{"formula": "Ni0.767Nb0.233B", "sg": "Cmcm", "case": "random substitutional alloy", "xc": "DFT (r2SCAN)", "remark": "The cell didn't keep the structure that is given, since its atoms moved up to 1.1 Å from their sites, so its values are those of a distorted form", "heat of formation [eV per atom]": -0.28}
{"formula": "MgBi2", "sg": "P4/nmm", "xc": "r2SCAN+rVV10", "heat of formation [eV per atom]": -0.03}